compound & symmetry & system & functional & result \\
\hline
MoNbRbO$_6$ & C2 & spin-unpolarized & r²SCAN & density ρ 4.36 g cm⁻³; cohesive energy (E$_{coh}$) 5.82 eV per atom \\
TcTaHf & I4mm & - & r²SCAN & density ρ 14.39 g cm⁻³; decomposition energy (negative if stable) 27 meV/atom; cohesive energy (E$_{coh}$) 7.24 eV per atom; density of states at the Fermi level 0.64 per eV per atom \\